Calculated properties

compound  symmetry  theory  remark  heat of formation [eV/atom]
YScCTe  P-6m2  DFT-r2SCAN  -  -1.08
ordered In0.2Al0.8P0.6As0.4  Imm2  vdW-DF-cx  doubtful: it includes the strain energy of another functional's geometry  -0.46
Ca2AuO2Br  R-3m  DFT-PBEsol  -  -2.13
Rb2CdF2Cl2  I4/mmm  vdW-DF3-opt2  -  -2.27
Ag2CuAl  P4mm  DFT-HSE06  doubtful: it includes the strain energy of another functional's geometry  -0.07
ordered Ba2AsCl0.5Br0.5  P2/m  DFT-HSE06  -  -1.86
Y2SiGeO7  P21/m  DFT-r2SCAN  -  -3.16
BaSF6  C2  DFT (LDA)  doubtful: it includes the strain energy of another functional's geometry  -2.64
Ba4Tl3InBi4  Cm  MACE-MPA-0+D3(BJ) (machine-learned potential)  -  -0.56
RuGe2  I4/mcm  DFT-PBEsol  -  -0.20
Zn2Hg4STe5  P3m1  DFT-r2SCAN  -  -0.31
Ca2ZnGa  Fm-3m  WC  -  -0.36
Ag2CdPbTe4  I-42m  DFT-HSE06  -  -0.26
barium orthogermanate  Pnma  DFT-r2SCAN  -  -2.72
Sr3Zn  P4/mmm  r2SCAN+rVV10  -  -0.08
ordered BeGeP1.5Sb0.5  C2  r2SCAN+rVV10+SOC  -  -0.21
Sn2Pb2SeTe3  R3m  rVV10  -  -0.39
Zr2MoPd  P4/mmm  PET-MAD-S 1.6 (machine-learned potential)  -  -0.41
Ba2InBiO6  Fm-3m  DFT-HSE06  -  -1.96
Ag2GeSe2Te  Imm2  DFT-HSE06  -  -0.24
Na2HgSiS4  I-42m  DFT-HSE06  -  -0.87
CuNiO2  Pmmm  DFT-HSE06  doubtful: it relaxed to a cell whose proportions differ from the given one's by over 8%  -0.95
Hg3Te2Cl2  I213  DFT-HSE06  -  -0.50
Sr2Mo4SiGe3C2  I4mm  DFT-PBEsol  -  -0.31